At the r2SCAN on r2SCAN+rVV10 geometries level, intact adsorbed iPrOH on hydroxylated α-Al2O3(0001), with 15.3 bridging OH per nm² (coverage 0.73 per nm²) shows a vacuum level (VL) shift due to the adsorbate, referenced to the adsorbate-free surface of 0.00 eV.

According to r2SCAN on r2SCAN+rVV10 geometries, the adsorbed product of the step O-H* + AlMe2(OiPr) → O-AlMe(OiPr)* + CH4 on silanol-terminated SiO2 (α-cristobalite, (101) face) with 4.9 single ≡Si–OH sites per nm² (coverage 0.61 per nm²) (remark: the product may have lower forms) has a vacuum level (VL) shift due to the adsorbate, referenced to the adsorbate-free surface of -0.14 eV.

At the r2SCAN on r2SCAN+rVV10 geometries level, intact adsorbed GaMe3 on clean monoclinic HfO2(-111) surface (coverage 0.76 per nm²) shows a vacuum level (VL) shift due to the adsorbate, referenced to the adsorbate-free surface of 0.09 eV.

At the r2SCAN on r2SCAN+rVV10 geometries level, intact adsorbed CH3F on bare Si(100) slab with p(2×2) dimer buckling (coverage 0.85 per nm²) shows a vacuum level (VL) shift due to the adsorbate, referenced to the adsorbate-free surface of -0.47 eV.